Calculated properties

At the CCSD(T)-corrected RPA+rSE//r2SCAN+rVV10 level, SiMe3Cl adsorbed on Si(100)-(2×1), with one Cl on each dimer atom (coverage 0.85 per nm², intact) (remark: not checked against measurements) shows a ΔE_ads (negative means binding) of -0.29 eV.
At the RPBE-D3//r2SCAN+rVV10 level, MoCl5 bound to hydroxylated monoclinic HfO2(-111), areal OH densities: terminal 2.3/nm², bridging 2.3/nm² (non-dissociative adsorption, θ = 0.76 nm⁻²) (remark: not checked against measurements; partly dissociated, with a bond stretched by over 18%; a bond of the surface opens) shows a ΔE_ads (negative means binding) of -2.69 eV.
At the HSE06-D3//r2SCAN+rVV10 level, W(NtBu)2(NMe2)2 adsorbed on bare α-Al2O3(0001) (coverage 0.73 per nm², intact) (remark: not checked against measurements) shows a ΔE_ads (negative means binding) of -4.11 eV.
According to RPBE-D3//r2SCAN+rVV10, aniline adsorbed on amorphous SiO2 with 2.1 OSiMe3 and 2.1 OH per nm² (non-dissociative adsorption, θ = 0.69 nm⁻²) (remark: not checked against measurements; distant slab atoms move, so it may depend on the cell's size; one small patch, and a learned potential made the glass; the surface is metastable, as it has a lower form) has a ΔE_ads (negative means binding) of -0.78 eV.
According to ωB97M-V//r2SCAN+rVV10, GeH4 on bare TiO2 anatase (101) (non-dissociative adsorption, θ = 0.86 nm⁻²) (remark: not checked against measurements) has a ΔE_ads (negative means binding) of -0.36 eV.